DFT results

Task: estimate the r²SCAN result for tetragonal YbPd2Si2 (ytterbium palladium silicide) (space group I4/mmm).
Answer: absorption cross section per unit volume of a small sphere in water from 400 to 700 nm 30 μm²/μm³ and absorption cross section per unit volume of a small sphere in water from 700 to 1350 nm 5.2 μm²/μm³

Task: estimate the r²SCAN result for orthorhombic La3Au3Zn8 intermetallic (space group Immm).
Answer: absorption cross section per unit volume of a small sphere in water from 400 to 700 nm 18 μm²/μm³ and absorption cross section per unit volume of a small sphere in water from 700 to 1350 nm 4.5 μm²/μm³

Task: estimate the r²SCAN result for tetragonal La3Mg intermetallic (space group I4/mmm).
Answer: absorption cross section per unit volume of a small sphere in water from 400 to 700 nm 17 μm²/μm³ and absorption cross section per unit volume of a small sphere in water from 700 to 1350 nm 3.5 μm²/μm³

Task: estimate the r²SCAN result for L12 VCo3.
Answer: absorption cross section per unit volume of a small sphere in water from 400 to 700 nm 7.0 μm²/μm³ and absorption cross section per unit volume of a small sphere in water from 700 to 1350 nm 2.5 μm²/μm³

Task: estimate the r²SCAN result for Mg5Ga (space group Amm2).
Answer: absorption cross section per unit volume of a small sphere in water from 400 to 700 nm 5.0 μm²/μm³ and absorption cross section per unit volume of a small sphere in water from 700 to 1350 nm 1.3 μm²/μm³

Q: What does r²SCAN give for orthorhombic Hf2NiN (hafnium nickel nitride) (space group Cmcm)?
A: The absorption cross section per unit volume of a small sphere in water from 400 to 700 nm is 19 μm²/μm³ and the absorption cross section per unit volume of a small sphere in water from 700 to 1350 nm is 5.6 μm²/μm³.

Q: What does r²SCAN give for orthorhombic ordered Zr0.25Ti0.75Ru (space group Pmmm)?
A: The absorption cross section per unit volume of a small sphere in water from 400 to 700 nm is 7.2 μm²/μm³ and the absorption cross section per unit volume of a small sphere in water from 700 to 1350 nm is 3.3 μm²/μm³.

Q: What does r²SCAN give for hexagonal Mg3Ag3Ga2 intermetallic (space group P-62m)?
A: The absorption cross section per unit volume of a small sphere in water from 400 to 700 nm is 11 μm²/μm³ and the absorption cross section per unit volume of a small sphere in water from 700 to 1350 nm is 2.4 μm²/μm³.

Q: What does r²SCAN give for monoclinic VW4Al intermetallic (space group C2/m)?
A: The absorption cross section per unit volume of a small sphere in water from 400 to 700 nm is 8.9 μm²/μm³ and the absorption cross section per unit volume of a small sphere in water from 700 to 1350 nm is 3.8 μm²/μm³.

Q: What does r²SCAN give for orthorhombic HfTiNi intermetallic (space group Cmcm)?
A: The absorption cross section per unit volume of a small sphere in water from 400 to 700 nm is 15 μm²/μm³ and the absorption cross section per unit volume of a small sphere in water from 700 to 1350 nm is 4.0 μm²/μm³.

Q: What does r²SCAN give for tetragonal Pd7SnP2Te2 (space group I4/mmm)?
A: The absorption cross section per unit volume of a small sphere in water from 400 to 700 nm is 17 μm²/μm³ and the absorption cross section per unit volume of a small sphere in water from 700 to 1350 nm is 3.4 μm²/μm³.

Q: What does r²SCAN give for orthorhombic Ni5PdP2 (nickel palladium phosphide) (space group Immm)?
A: The absorption cross section per unit volume of a small sphere in water from 400 to 700 nm is 16 μm²/μm³ and the absorption cross section per unit volume of a small sphere in water from 700 to 1350 nm is 5.6 μm²/μm³.

Task: estimate the r²SCAN result for Sr3Ag4Zn2 (space group C2/m).
Answer: absorption cross section per unit volume of a small sphere in water from 400 to 700 nm 28 μm²/μm³ and absorption cross section per unit volume of a small sphere in water from 700 to 1350 nm 7.8 μm²/μm³

Q: What does r²SCAN+rVV10 give for monoclinic La4GaAsSe2 (space group P2/m)?
A: The absorption cross section per unit volume of a small sphere in water from 400 to 700 nm is 17 μm²/μm³ and the absorption cross section per unit volume of a small sphere in water from 700 to 1350 nm is 11 μm²/μm³.

Q: What does r²SCAN give for orthorhombic Sr3Ga3Si2 (strontium gallium silicide) (space group Cmcm)?
A: The absorption cross section per unit volume of a small sphere in water from 400 to 700 nm is 14 μm²/μm³ and the absorption cross section per unit volume of a small sphere in water from 700 to 1350 nm is 6.1 μm²/μm³.

Q: What does r²SCAN give for tetragonal Ag3Au4Ge (silver gold germanide) (space group I4/mmm)?
A: The absorption cross section per unit volume of a small sphere in water from 400 to 700 nm is 21 μm²/μm³ and the absorption cross section per unit volume of a small sphere in water from 700 to 1350 nm is 3.3 μm²/μm³.

Task: estimate the r²SCAN result for hexagonal Zr5Pb3 intermetallic (space group P6_3/mcm).
Answer: absorption cross section per unit volume of a small sphere in water from 400 to 700 nm 15 μm²/μm³ and absorption cross section per unit volume of a small sphere in water from 700 to 1350 nm 4.4 μm²/μm³

Task: estimate the r²SCAN result for orthorhombic Hf2PtN (hafnium platinum nitride) (space group Cmcm).
Answer: absorption cross section per unit volume of a small sphere in water from 400 to 700 nm 16 μm²/μm³ and absorption cross section per unit volume of a small sphere in water from 700 to 1350 nm 5.9 μm²/μm³

Q: What does r²SCAN give for orthorhombic SrMg5In7 intermetallic (space group Imm2)?
A: The absorption cross section per unit volume of a small sphere in water from 400 to 700 nm is 8.2 μm²/μm³ and the absorption cross section per unit volume of a small sphere in water from 700 to 1350 nm is 2.6 μm²/μm³.

Q: What does r²SCAN give for SrCoGe2 (space group R-3m)?
A: The absorption cross section per unit volume of a small sphere in water from 400 to 700 nm is 21 μm²/μm³ and the absorption cross section per unit volume of a small sphere in water from 700 to 1350 nm is 7.3 μm²/μm³.

Task: estimate the r²SCAN+rVV10 result for rhombohedral BiInS2 (bismuth indium sulfide) (space group R-3m).
Answer: absorption cross section per unit volume of a small sphere in water from 400 to 700 nm 19 μm²/μm³ and absorption cross section per unit volume of a small sphere in water from 700 to 1350 nm 16 μm²/μm³

Q: What does r²SCAN give for hexagonal Zr2Rh3Ge (zirconium rhodium germanide) (space group P6_3/mmc)?
A: The absorption cross section per unit volume of a small sphere in water from 400 to 700 nm is 12 μm²/μm³ and the absorption cross section per unit volume of a small sphere in water from 700 to 1350 nm is 3.1 μm²/μm³.

Task: estimate the r²SCAN result for Y2ScMg8 (space group C2/m).
Answer: absorption cross section per unit volume of a small sphere in water from 400 to 700 nm 18 μm²/μm³ and absorption cross section per unit volume of a small sphere in water from 700 to 1350 nm 4.4 μm²/μm³

Task: estimate the r²SCAN result for orthorhombic Ca4PdAu3 intermetallic (space group Pmm2).
Answer: absorption cross section per unit volume of a small sphere in water from 400 to 700 nm 30 μm²/μm³ and absorption cross section per unit volume of a small sphere in water from 700 to 1350 nm 8.5 μm²/μm³